{"compound": "Fe-Co-Ni compound FeCoNi", "space_group": "Imm2, no. 44", "system": "(010) facet, 3.5-Å-thick slab", "method": "LDA", "remark": "doubtful", "average DOS within approximately ±0.2 eV of the Fermi level [states/eV per atom]": 1.572, "spin polarization P close to the Fermi level [%]": -66.64}
{"compound": "β-MnO2", "space_group": "P4_2/mnm, no. 136", "method": "PW91", "remark": "not the ground state; doubtful", "average DOS within approximately ±0.2 eV of the Fermi level [states/eV per atom]": 0.141, "spin polarization P close to the Fermi level [%]": 23.21}
{"compound": "rock-salt ZrC", "space_group": "Fm-3m, no. 225", "system": "(001) facet, 14.1-Å-thick slab", "method": "r²SCAN", "average DOS within approximately ±0.2 eV of the Fermi level [states/eV per atom]": 0.119}
{"compound": "Co-Au-In-Al compound CoAuIn2Al2", "space_group": "R-3m, no. 166", "system": "(11-20) facet, 6.3-Å-thick slab", "method": "r²SCAN", "average DOS within approximately ±0.2 eV of the Fermi level [states/eV per atom]": 0.545}
{"compound": "CsCl-type RuAl", "system": "(110) facet, 10.6-Å-thick slab", "method": "PBEsol", "average DOS within approximately ±0.2 eV of the Fermi level [states/eV per atom]": 0.961}
{"compound": "molybdenum cobalt boride MoCo2B4", "space_group": "Immm, no. 71", "system": "(100) facet, 7.6-Å-thick slab", "method": "LDA", "average DOS within approximately ±0.2 eV of the Fermi level [states/eV per atom]": 0.503}
{"compound": "CoAg", "space_group": "R-3m", "system": "(11-20) surface, 5.4 Å film", "method": "WC", "average DOS within approximately ±0.2 eV of the Fermi level [states/eV per atom]": 1.233, "spin polarization P close to the Fermi level [%]": -72.20, "maximum spin magnetic moment on a single atom [μ_B]": 1.911}
{"compound": "Li-Ga compound Li3Ga2", "space_group": "R-3m, no. 166", "system": "(0001) facet, 13.8-Å-thick slab", "method": "PBE", "remark": "doubtful", "average DOS within approximately ±0.2 eV of the Fermi level [states/eV per atom]": 0.374}
{"compound": "titanium oxide Ti2O3", "space_group": "R-3c, no. 167", "system": "(0001) facet, 6.9-Å-thick slab", "method": "PBEsol+D3(BJ)", "average DOS within approximately ±0.2 eV of the Fermi level [states/eV per atom]": 1.184}
{"compound": "MoWGeSi3", "space_group": "Amm2, no. 38", "method": "PBE", "remark": "doubtful", "average DOS within approximately ±0.2 eV of the Fermi level [states/eV per atom]": 0.113}
{"compound": "AlB2-type MoB2", "system": "(10-11) facet, 6.1-Å-thick slab", "method": "r²SCAN", "average DOS within approximately ±0.2 eV of the Fermi level [states/eV per atom]": 0.364}
{"compound": "Sb2Te3", "space_group": "Immm", "system": "(100) surface, 6.5 Å film", "method": "LDA", "remark": "doubtful", "average DOS within approximately ±0.2 eV of the Fermi level [states/eV per atom]": 0.405}
{"compound": "titanium chromium antimonide TiCrSb2", "space_group": "P-3m1, no. 164", "system": "(11-20) facet, 8.1-Å-thick slab", "method": "PBE", "average DOS within approximately ±0.2 eV of the Fermi level [states/eV per atom]": 0.607, "spin polarization P close to the Fermi level [%]": 3.74, "maximum spin magnetic moment on a single atom [μ_B]": 3.846}
{"compound": "Ni2YB2C", "space_group": "I4/mmm, no. 139", "system": "(100) facet, 7.0-Å-thick slab", "method": "r²SCAN", "average DOS within approximately ±0.2 eV of the Fermi level [states/eV per atom]": 0.451}
{"compound": "Pd-Hg compound PdHg", "system": "(110) slab, ca. 11 Å thick, outermost mercury exchanged for zinc", "method": "LDA", "remark": "doubtful", "average DOS within approximately ±0.2 eV of the Fermi level [states/eV per atom]": 0.334}
{"compound": "C14 Al2Hf", "space_group": "P6_3/mmc, no. 194", "system": "(10-10) facet, 4.5-Å-thick slab", "method": "r²SCAN", "average DOS within approximately ±0.2 eV of the Fermi level [states/eV per atom]": 0.767}